Sc2TiTe4 (Cmmm), in the Sc2HfTe4 lattice
functional: DFT-r2SCAN
N(E) within ~0.2 eV of E_F: 0.456 states/eV per atom
spin polarization near E_F: 55.10 %
largest local spin magnetic moment μ_spin: 1.202 Bohr magnetons

cobalt monosilicide (Pnma), +2.4% (001) biaxial strain
functional: LDA (VWN)
N(E) within ~0.2 eV of E_F: 0.711 states/eV per atom

BaPd2P4 (I4/mmm), in the BaNi2P4 lattice
functional: DFT-PBEsol
N(E) within ~0.2 eV of E_F: 0.257 states/eV per atom

V8Au (I4/mmm), -2% (001) biaxial strain
functional: HSE12
N(E) within ~0.2 eV of E_F: 0.601 states/eV per atom
E_strain: 10.33 meV per atom
average in-plane stress (tensile positive): -6.179 GPa

CaAuGe (P-6m2)
functional: DFT-PBEsol
N(E) within ~0.2 eV of E_F: 0.339 states/eV per atom
mean Fermi speed: 6.945 10⁵ m/s

PtPdSi4 (P4/mmm), at p = 15 GPa
functional: r2SCAN+SOC
N(E) within ~0.2 eV of E_F: 0.193 states/eV per atom

CrSn2 (P6222)
functional: DFT (LDA)
remark: not the ground state
N(E) within ~0.2 eV of E_F: 0.804 states/eV per atom
spin polarization near E_F: -3.88 %
largest local spin magnetic moment μ_spin: 3.496 Bohr magnetons

Ti4GaGe (P4/mmm)
functional: DFT-r2SCAN
N(E) within ~0.2 eV of E_F: 0.447 states/eV per atom
isotropically averaged Drude plasma energy: 2.720 eV
free-carrier plasma energy in the ab plane: 3.048 eV
free-carrier plasma energy in the c direction: 1.903 eV
mean ρ_0 × λ over crystal directions: 24.98 10⁻¹⁶ Ω m²
(ρλ)_ab: 20.05 10⁻¹⁶ Ω m²

Nb6InBi (Pm-3)
functional: DFT-HSE06
N(E) within ~0.2 eV of E_F: 1.059 states/eV per atom

L21 MnIr2Ga
functional: DFT-HSE06
N(E) within ~0.2 eV of E_F: 0.282 states/eV per atom
spin polarization near E_F: 50.74 %
largest local spin magnetic moment μ_spin: 4.107 Bohr magnetons

Sn2AsS (R-3m)
functional: HISS
N(E) within ~0.2 eV of E_F: 0.395 states/eV per atom

C54 TiSi2 (Fddd), +2% biaxial strain in the (010) plane
functional: TASK
N(E) within ~0.2 eV of E_F: 0.333 states/eV per atom

Ni2AgZn (Fm-3m), at 16 GPa
functional: WC
N(E) within ~0.2 eV of E_F: 0.315 states/eV per atom

Ir2Ni2GeSi (P4mm)
functional: LAK
N(E) within ~0.2 eV of E_F: 0.917 states/eV per atom

ordered Al0.5In0.5Pt (Cmcm)
functional: DFT-PBEsol
N(E) within ~0.2 eV of E_F: 0.266 states/eV per atom
Hill-averaged shear modulus G_H: 51.90 GPa
Young's modulus E in the Hill approximation: 138.5 GPa
Poisson's ratio from the Hill-averaged bulk and shear moduli: 0.334
aggregate compressional wave velocity V_P: 4.028 km s⁻¹
isotropic aggregate V_S: 2.011 km s⁻¹

TiVCr4 (F-43m), on the lattice of TiTaCr4
functional: MS-PBEl
N(E) within ~0.2 eV of E_F: 0.674 states/eV per atom

Mo6RhAl (Pm-3)
functional: DFT-r2SCAN
remark: doubtful: the average over energy may be far from the value at the Fermi level itself, and can even change the other way
N(E) within ~0.2 eV of E_F: 0.958 states/eV per atom

BaZnCd3 (I4mm)
functional: DFT-HSE06
N(E) within ~0.2 eV of E_F: 0.604 states/eV per atom

TaTiSi (P-62m), in the ZrTiSi lattice
functional: HISS
N(E) within ~0.2 eV of E_F: 0.425 states/eV per atom

γ-TiCu, -1.2% (100) biaxial strain
functional: WC
N(E) within ~0.2 eV of E_F: 0.615 states/eV per atom
mean Fermi speed: 3.834 10⁵ m/s

W2Mo (Cmcm)
functional: HISS
N(E) within ~0.2 eV of E_F: 0.318 states/eV per atom

BaLaAu2Zn2 (P-3m1)
functional: BLYP
N(E) within ~0.2 eV of E_F: 0.637 states/eV per atom

WRu3 (Pm-3m)
functional: r2SCAN+SOC
N(E) within ~0.2 eV of E_F: 0.844 states/eV per atom

tin arsenide (P6_3/mmc), in the AlAs lattice
functional: DFT-r2SCAN
N(E) within ~0.2 eV of E_F: 0.271 states/eV per atom
mean Fermi speed: 10.06 10⁵ m/s